Computed values

Formula	System	Theory	Remark	Result
clean C54-TiSi2(001)	surface Ti atom (bonded to 6 Si, and to C of the adsorbate; 0.1 Å above the adsorbate-free surface's top heavy atom) beside reacted Mo(CO)6 (split into C6MoO5 (on Si and Ti) and O (on Si and Ti)), coverage 0.64 per nm²	RPBE ΔSCF on r2SCAN+rVV10 geometries	its lab check passed, but had no case like this; the thin slab distorts; the surface is metastable, as it has a lower form; its calibration, in a metal, may not carry over; other products may be lower	core-level Ti 2p3/2 binding energy (from the Fermi level, calibrated to one measured line) 454.04 eV
clean (111) surface of iridium	Ti atom (bonded to 4 O, and to Ir of the surface) of intact adsorbed Ti(OMe)4, coverage 0.98 per nm²	r2SCAN ΔSCF on r2SCAN+rVV10 geometries	its lab check passed, but had no case like this; its calibration, in a metal, may not carry over; less sure for a transition metal in a compound	core-level Ti 2p3/2 binding energy (from the Fermi level, calibrated to one measured line) 455.50 eV
hydroxylated anatase TiO2(001), with 4.7 terminal OH per nm²	surface Ti atom (bonded to 5 O, and to Cl of the adsorbate; 1.6 Å below the adsorbate-free surface's top heavy atom; one of 2 alike) beside intact adsorbed SiHCl3, coverage 0.78 per nm²	HSE06 ΔSCF on r2SCAN+rVV10 geometries	its lab check passed, but had no case like this; the real surface's full reconstruction is left out; its calibration, in a metal, may not carry over; less sure for a transition metal in a compound	core-level Ti 2p3/2 binding energy (from the vacuum level of the adsorbate-free surface, calibrated to one measured line) 463.75 eV
silylated SiO2 (α-cristobalite, (101) face) with 2.4 –OSi(CH₃)₃ and 2.4 residual OH per nm²	Ti atom (bonded to 4 F, and to O of the surface) of intact adsorbed TiF4, coverage 0.61 per nm²	HSE06 ΔSCF on r2SCAN+rVV10 geometries	its lab check passed, but had no case like this; one of several forms of this termination; its calibration, in a metal, may not carry over; less sure, as electrons probably drifted into a level that the hole pulls down; functionals disagree widely; less sure for a transition metal in a compound	core-level Ti 2p3/2 binding energy (from the vacuum level of the adsorbate-free surface, calibrated to one measured line) 465.20 eV